Computed values

With PBEsol, we obtain for Pt_4 supported on CH3-passivated Si(111), every top-layer Si atom capped by a single CH3 (most stable cluster geometry obtained, surface reaction not included) (remark: the same calculation in r2SCAN+rVV10 missed its lab check; rests on an intact structure that is metastable against reacting with the surface) an E_form per atom (vs. bulk metal) of 2.77 eV and a fragmentation energy into adsorbed clusters of 2 and 2 atoms of 3.97 eV.

Calculations on Li on Mg's site in MgAl2O4 spinel (Fd-3m) with HSE06 (remark: a lower state may be missing; a further charge may be stable; not checked against measurements) yield a lowest stable defect charge state of -1 e.

Calculations on an adsorbed Ru monomer at a type-B step (triangular microfacet) on Cu(111) with r2SCAN+rVV10 (remark: the adatom is metastable, as it's lower once it enters or rearranges the surface) yield a shortest distance to an Cu atom at the bottom of the step of 2.46 angstrom, a Bader net atomic charge at the bottom of the step of 0.02 e and a magnitude of the Hirshfeld-partitioned spin moment at the step foot of 2.32 μ_B.

Calculations on a free-standing (011) film of 5 cation layers cut from monoclinic (P21/c) Hf0.5Zr0.5O2 (Hf and Zr in alternate planes, bare) with HSE06 on r2SCAN+rVV10 geometries (remark: not checked against measurements; the k-mesh can miss a band edge) yield an IP (surface with the higher vacuum level) of 7.18 eV, an IP (surface with the lower vacuum level) of 6.76 eV, an EA (higher-vacuum-level surface) of 2.13 eV, an EEA on the low-vacuum-level side of the slab of 1.71 eV and a computed VBM–CBM gap (counting any surface states) of 5.06 eV.